First-principles data

We ran r2SCAN on TiNiZn2 (F-43m, cubic) and found that its root-mean-square Fermi velocity is 3.12 10⁵ m/s, its plasma frequency along a is 2.89 eV, its plasma frequency along b is 2.89 eV and its plasma frequency along c is 2.89 eV.

We ran r2SCAN on NbW3 (Immm, orthorhombic) and found that its root-mean-square Fermi velocity is 9.05 10⁵ m/s, its plasma frequency along a is 6.90 eV, its plasma frequency along b is 6.85 eV and its plasma frequency along c is 6.53 eV.

We ran r2SCAN on B1 YS and found that its root-mean-square Fermi velocity is 9.23 10⁵ m/s, its plasma frequency along a is 6.93 eV, its plasma frequency along b is 6.93 eV and its plasma frequency along c is 6.93 eV.

When Al15Si4 (I-43d, cubic) is calculated with r2SCAN, the root-mean-square Fermi velocity is 7.50 10⁵ m/s, the plasma frequency along a is 6.00 eV, the plasma frequency along b is 6.00 eV and the plasma frequency along c is 6.00 eV.

When Mg3Cd3In (R3, rhombohedral) is calculated with r2SCAN, the root-mean-square Fermi velocity is 10.92 10⁵ m/s.

We ran r2SCAN on In2MoS2 (P63/mmc) and found that its root-mean-square Fermi velocity is 11.82 10⁵ m/s, its plasma frequency along a is 7.82 eV, its plasma frequency along b is 7.82 eV and its plasma frequency along c is 2.91 eV.

When CuSi2 (Fm-3m, cubic) is calculated with r2SCAN, the root-mean-square Fermi velocity is 11.64 10⁵ m/s, the plasma frequency along a is 8.84 eV, the plasma frequency along b is 8.84 eV and the plasma frequency along c is 8.84 eV.

When ScCoSb (F-43m, cubic) is calculated with r2SCAN, the root-mean-square Fermi velocity is 2.56 10⁵ m/s, the plasma frequency along a is 3.05 eV, the plasma frequency along b is 3.05 eV and the plasma frequency along c is 3.05 eV.

When ZnGa5O8 (F-43m, cubic) is calculated with r2SCAN, the root-mean-square Fermi velocity is 6.62 10⁵ m/s, the plasma frequency along a is 2.99 eV, the plasma frequency along b is 2.99 eV and the plasma frequency along c is 2.99 eV.

When ZrNiH3 (Cmcm) is calculated with r2SCAN, the root-mean-square Fermi velocity is 4.38 10⁵ m/s, the plasma frequency along a is 4.38 eV, the plasma frequency along b is 3.47 eV and the plasma frequency along c is 4.02 eV.

We ran r2SCAN on Cu4Zn3Al (Im-3m, cubic) and found that its root-mean-square Fermi velocity is 12.67 10⁵ m/s, its plasma frequency along a is 8.32 eV, its plasma frequency along b is 8.32 eV and its plasma frequency along c is 8.32 eV.

We ran r2SCAN on Li3Ga3Ge (P-4m2, tetragonal) and found that its root-mean-square Fermi velocity is 5.91 10⁵ m/s, its plasma frequency along a is 1.73 eV, its plasma frequency along b is 1.73 eV and its plasma frequency along c is 1.74 eV.

We ran r2SCAN on Pd4SnAs (Pnma) and found that its root-mean-square Fermi velocity is 5.44 10⁵ m/s, its plasma frequency along a is 3.89 eV, its plasma frequency along b is 3.45 eV and its plasma frequency along c is 3.56 eV.

We ran r2SCAN on Mg2PbN (Cmcm, orthorhombic) and found that its root-mean-square Fermi velocity is 9.50 10⁵ m/s, its plasma frequency along a is 5.73 eV, its plasma frequency along b is 1.26 eV and its plasma frequency along c is 5.67 eV.

When Sc3HfN4 (I4/mmm, tetragonal) is calculated with r2SCAN, the root-mean-square Fermi velocity is 8.72 10⁵ m/s, the plasma frequency along a is 5.26 eV, the plasma frequency along b is 5.26 eV and the plasma frequency along c is 4.77 eV.

When Cs6NiAs2 (Cmcm) is calculated with r2SCAN, the root-mean-square Fermi velocity is 3.70 10⁵ m/s and the ratio of the middle to the lowest plasma frequency is 4.5.

We ran r2SCAN on Ta2CN (P63/mmc) and found that its root-mean-square Fermi velocity is 4.80 10⁵ m/s, its plasma frequency along a is 4.46 eV, its plasma frequency along b is 4.46 eV and its plasma frequency along c is 4.96 eV.

We ran r2SCAN on SrNi2Ge (Pmmn, orthorhombic) and found that its root-mean-square Fermi velocity is 5.44 10⁵ m/s and its ratio of the middle to the lowest plasma frequency is 4.5.

When Ho2ZnIn3 (P3m1, trigonal) is calculated with r2SCAN, the root-mean-square Fermi velocity is 4.90 10⁵ m/s and the ratio of the middle to the lowest plasma frequency is 2.5.

When AlB2 (I41/amd, tetragonal) is calculated with r2SCAN, the root-mean-square Fermi velocity is 12.08 10⁵ m/s, the plasma frequency along a is 8.22 eV, the plasma frequency along b is 8.22 eV and the plasma frequency along c is 7.06 eV.

When ScRh4Zn3 (R-3m, rhombohedral) is calculated with r2SCAN, the root-mean-square Fermi velocity is 5.87 10⁵ m/s, the plasma frequency along a is 5.28 eV, the plasma frequency along b is 5.28 eV and the plasma frequency along c is 5.12 eV.

When MgCu4Sb2 (P4/mmm, tetragonal) is calculated with r2SCAN, the root-mean-square Fermi velocity is 6.02 10⁵ m/s, the plasma frequency along a is 2.92 eV, the plasma frequency along b is 2.92 eV and the plasma frequency along c is 3.05 eV.

When KSr3Ti2Ta2O12 (R-3m, rhombohedral) is calculated with r2SCAN, the root-mean-square Fermi velocity is 3.61 10⁵ m/s.

We ran r2SCAN on HgTl3 (Pm-3m, cubic) and found that its root-mean-square Fermi velocity is 11.72 10⁵ m/s, its plasma frequency along a is 8.71 eV, its plasma frequency along b is 8.71 eV and its plasma frequency along c is 8.71 eV.